According to PET-OMAD-S (machine-learned potential), Hf₂Ir (I4/mmm) has a volume of 18 A^3/atom.